crystal; space group; method; atomic volume [Å3/atom]
Ge2Sb2Te5; Cm; DFT-PBE; 32.2